Q: What does AM05 give for Li6SiWTe8 (space group P-42m) (+1.6% (001) biaxial strain)?
A: The E(ε) − E(0) is 0.905 meV atom⁻¹ and the average in-plane stress (σ_xx + σ_yy)/2 (tensile > 0) is 0.251 GPa.

Task: estimate the PET-OMat-S (machine-learned potential) result for MoWC2 (space group Pmm2) (under +3.38% shear between [100] and [010]).
Answer: E(ε) − E(0) 8.875 meV atom⁻¹ and shear stress τ 7.851 GPa

Q: What does GGA-PBE give for SnZrBa2O6 (space group P4/mmm) (+1.2% (001) biaxial strain)?
A: The E(ε) − E(0) is 3.823 meV atom⁻¹ and the average in-plane stress (σ_xx + σ_yy)/2 (tensile > 0) is 3.377 GPa.

Task: estimate the GGA-PBE result for Al2InP3 (space group Pmm2) (+1% [010] uniaxial strain).
Answer: E(ε) − E(0) 0.758 meV atom⁻¹ and uniaxial tensile stress (negative in compression) 1.085 GPa

Q: What does PET-OMat-S (machine-learned potential) give for CoWHfSi2 (space group I-4m2) (+3% (001) biaxial strain)?
A: The E(ε) − E(0) is 13.28 meV atom⁻¹ and the average in-plane stress (σ_xx + σ_yy)/2 (tensile > 0) is 4.018 GPa.

Q: What does GGA-PBEsol give for vacancy-ordered double perovskite SnK2Br6 (space group Fm-3m) (+1.6% (001) biaxial strain)?
A: The E(ε) − E(0) is 0.734 meV atom⁻¹ and the average in-plane stress (σ_xx + σ_yy)/2 (tensile > 0) is 0.252 GPa.

Q: What does PET-OMat-S (machine-learned potential) give for GaMn3 (space group Pm-3n) (+1% [111] uniaxial strain)?
A: The E(ε) − E(0) is 0.826 meV atom⁻¹ and the uniaxial tensile stress (negative in compression) is 2.283 GPa.

Q: What does r2SCAN+D3(BJ) give for H3TeCCl3 (space group P21/c) (uniaxial strain ∥ [010]: +2%, transverse dimensions constant)?
A: The E(ε) − E(0) is 0.107 meV atom⁻¹ and the uniaxial tensile stress (negative in compression) is 0.275 GPa.